Simulation summary

Formula & Space group & Case & Method & Result \\
\hline
CuTlAsO$_{4}$ & No. 15 & temp. 300 K & r2SCAN & lattice thermal conductivity 1.1 W/(m K); isotopically pure lattice thermal conductivity 1.1 W/(m K); lattice thermal conductivity in 100 nm grains 0.95 W/(m K); lattice thermal diffusivity 0.53 mm²/s; isochoric heat capacity 2.00 MJ/(m³ K); heat capacity weighted anharmonic linewidth percent of frequency 3.0 \\
Cr$_{3}$InZn$_{2}$S$_{8}$ & No. 166 & temp. 600 K & r2SCAN & lattice thermal conductivity (a) 5.5 W/(m K); lattice thermal conductivity (b) 5.5 W/(m K); lattice thermal conductivity (c) 4.9 W/(m K) \\
GaAgLa$_{2}$Se$_{5}$ & No. 36 & temp. 300 K & r2SCAN+rVV10 & lattice thermal conductivity 0.83 W/(m K); isotopically pure lattice thermal conductivity 0.84 W/(m K); lattice thermal conductivity in 100 nm grains 0.67 W/(m K); lattice thermal diffusivity 0.52 mm²/s; isochoric heat capacity 1.62 MJ/(m³ K); heat capacity weighted anharmonic linewidth percent of frequency 4.4 \\
PuF5 & I4/m & at 300 K & r2SCAN+rVV10 & lattice thermal conductivity (c) 3.2 W/(m K) \\
Sc(TeO3)F & Pnna, no. 52 & 600 K & r2SCAN & lattice thermal conductivity (a) 1.7 W/(m K); lattice thermal conductivity (b) 1.5 W/(m K); lattice thermal conductivity (c) 1.8 W/(m K) \\
NaGaSi2O6 & C2/c & at 600 K & r2SCAN & lattice thermal conductivity 3.7 W/(m K); isotopically pure lattice thermal conductivity 3.8 W/(m K); lattice thermal conductivity in 100 nm grains 3.2 W/(m K); lattice thermal diffusivity 1.1 mm²/s; isochoric heat capacity 3.46 MJ/(m³ K); heat capacity weighted anharmonic linewidth percent of frequency 3.6 \\
YSiF7 & P21 & at 300 K & r2SCAN & lattice thermal conductivity 2.4 W/(m K); isotopically pure lattice thermal conductivity 2.4 W/(m K); lattice thermal conductivity in 100 nm grains 2.1 W/(m K); lattice thermal diffusivity 0.93 mm²/s; isochoric heat capacity 2.57 MJ/(m³ K); heat capacity weighted anharmonic linewidth percent of frequency 3.0 \\
AlLu$_{3}$O$_{6}$ & No. 36 & temp. 300 K & r2SCAN & lattice thermal conductivity 5.3 W/(m K); isotopically pure lattice thermal conductivity 5.3 W/(m K); lattice thermal conductivity in 100 nm grains 3.4 W/(m K); lattice thermal diffusivity 2.1 mm²/s; isochoric heat capacity 2.57 MJ/(m³ K); heat capacity weighted anharmonic linewidth percent of frequency 1.9 \\
Al$_{7}$InN$_{8}$ & No. 8 & temp. 600 K & r2SCAN & lattice thermal conductivity 36 W/(m K); isotopically pure lattice thermal conductivity 36 W/(m K); lattice thermal conductivity in 100 nm grains 18 W/(m K); lattice thermal diffusivity 11 mm²/s; isochoric heat capacity 3.30 MJ/(m³ K); heat capacity weighted anharmonic linewidth percent of frequency 0.64 \\
Ba$_{2}$GeS$_{3}$F$_{2}$ & No. 62 & temp. 300 K & r2SCAN & lattice thermal conductivity 2.8 W/(m K); isotopically pure lattice thermal conductivity 2.8 W/(m K); lattice thermal conductivity in 100 nm grains 1.8 W/(m K); lattice thermal diffusivity 1.7 mm²/s; isochoric heat capacity 1.65 MJ/(m³ K); heat capacity weighted anharmonic linewidth percent of frequency 1.9 \\
AgBa$_{2}$P & No. 166 & temp. 300 K & r2SCAN+rVV10 & lattice thermal conductivity (a) 1.1 W/(m K); lattice thermal conductivity (b) 1.1 W/(m K); lattice thermal conductivity (c) 0.92 W/(m K) \\
V$_{2}$MgO$_{5}$ & No. 63 & temp. 300 K & r2SCAN+U & lattice thermal conductivity (a) 7.2 W/(m K); lattice thermal conductivity (b) 4.8 W/(m K); lattice thermal conductivity (c) 7.3 W/(m K) \\